We ran PBE0-D3(BJ)/SMD//B3LYP-D4 with no outer waters on the aqueous conversion of [VO(C6H5O2)(OH)2] (tetrahedral, singlet, ligand bound by 1 phenolic O, protonated at phenolic O) to [VO(C6H5O2)(OH)2(H2O)] (trigonal bipyramidal, singlet, ligand bound by 1 phenolic O, protonated at phenolic O) (balanced by liquid water; ligand, in any protonation state: catecholate) (remark: not checked against measurements) and found that its Gibbs energy change under standard-state conditions at 25 °C is 9.6 kJ/mol.
When the aqueous conversion of [TiF2(OH)3(H2O)]⁻ (distorted octahedral, singlet) to [TiOF2(OH)]⁻ (tetrahedral, singlet) (balanced by liquid water) is calculated with ωB97M-V/SMD//B3LYP-D4 with no outer waters (remark: not checked against measurements), the Gibbs energy change under standard-state conditions at 25 °C is -14.7 kJ/mol.
We ran ωB97M-V/SMD//B3LYP-D4 with 12 explicit outer waters and a learned potential's vibrations on the aqueous conversion of [Zr(C2H4NO2)(OH)3(H2O)] (octahedral, singlet, ligand bound by 1 amine N and 1 carboxyl O) to [Zr(C2H4NO2)(OH)3(H2O)2] (capped trigonal prismatic, singlet, ligand bound by 1 amine N and 1 carboxyl O) (balanced by liquid water; ligand, in any protonation state: glycinate) (remark: not checked against measurements; unsure by about 10 kJ/mol) and found that its Gibbs energy change under standard-state conditions at 25 °C is 5.0 kJ/mol.
When the aqueous conversion of [Hg(OH)2(H2O)] (T-shaped, singlet) to [Hg(OH)2] (linear, singlet) (balanced by liquid water) is calculated with ωB97M-V/SMD//B3LYP-D4 with 12 explicit outer waters and a learned potential's vibrations (remark: not checked against measurements; unsure by about 10 kJ/mol), the Gibbs energy change under standard-state conditions at 25 °C is 4.0 kJ/mol.
When the [ZrF3(OH)2(H2O)]⁻(aq) → [ZrF3(OH)2]⁻(aq) step (octahedral → TBP, both in the singlet state) (balanced by liquid water) is calculated with PBE0-D3(BJ)/SMD//B3LYP-D4 with no outer waters (remark: not checked against measurements), the Gibbs energy change under standard-state conditions at 25 °C is 4.7 kJ/mol.
We ran LC-ωPBE-D3(BJ)/SMD//B3LYP-D4 with no outer waters on the aqueous conversion of [Ga(C4H4O5)(H2O)3]⁺ (octahedral, singlet, ligand bound by 1 alcohol OH and 2 carboxyl O, protonated at coordinated alcohol O) to [Ga(C4H4O5)(H2O)4]⁺ (octahedral, singlet, ligand bound by 1 alcohol O and 1 carboxyl O, protonated at carboxyl O) (balanced by liquid water; ligand, in any protonation state: L-malate) (remark: not checked against measurements) and found that its Gibbs energy change under standard-state conditions at 25 °C is 7.9 kJ/mol.
When the aqueous conversion of [Ga(NH3)3(OH)(H2O)2]²⁺ (octahedral, singlet) to [Ga(NH3)3(OH)]²⁺ (tetrahedral, singlet) (balanced by liquid water) is calculated with LC-ωPBE-D3(BJ)/SMD//B3LYP-D4 with no outer waters (remark: not checked against measurements), the Gibbs energy change under standard-state conditions at 25 °C is -15.0 kJ/mol.
When the aqueous conversion of [Ti(PO4)(OH)3(H2O)]²⁻ (distorted octahedral, singlet, ligand bound by 2 phosphoryl O) to [TiO(HPO4)(OH)2]²⁻ (square pyramidal, singlet, ligand bound by 2 phosphoryl O, protonated at phosphoryl O) (balanced by liquid water; ligand, in any protonation state: phosphate) is calculated with r2SCAN-D4/SMD//B3LYP-D4 with no outer waters (remark: not checked against measurements), the Gibbs energy change under standard-state conditions at 25 °C is 7.3 kJ/mol.
When the aqueous conversion of [Sc(OH)(H2O)5]²⁺ (octahedral, singlet) to [Sc(OH)(H2O)6]²⁺ (pentagonal bipyramidal, singlet) (balanced by liquid water) is calculated with r2SCAN-D4/SMD//B3LYP-D4 with no outer waters (remark: not checked against measurements), the Gibbs energy change under standard-state conditions at 25 °C is 4.1 kJ/mol.
We ran PBE0-D3(BJ)/SMD//B3LYP-D4 with no outer waters on the aqueous conversion of [Ca(C4H4O6)(H2O)5] (dodecahedral, singlet, ligand bound by 2 alcohol OH and 1 carboxyl O, protonated at coordinated alcohol O ×2) to [Ca(C4H4O6)(H2O)5] (capped trigonal prismatic, singlet, ligand bound by 2 carboxyl O, protonated at alcohol O ×2) (ligand, in any protonation state: L-tartrate) (remark: not checked against measurements) and found that its Gibbs energy change under standard-state conditions at 25 °C is -3.1 kJ/mol.